Formula	Case	Theory	Remark	Maximum backward pull on the departing fragment [eV/Å]	Δz at F_max for the departing fragment [angstrom]
initially clean a-InGaZnO4 carrying 7.7 HCl per square nanometre	recoil ejection of ZnCl from the surface, outward-normal kick to the whole ZnCl group incl. shared ligands, 1 Zn-O, 2 Zn-Cl and 1 Cl-Zn bonds to the surface, Zn 0.91 Å below the highest atom, 1.16 nm² cell, 0 K, one trajectory, 5.208 eV recoil, departing fragment = kicked atoms plus ligands that stayed on them, minus any that broke away	r2SCAN molecular dynamics	may be off, as the trajectory didn't conserve energy well; a learned potential made the glass	2.69	0.71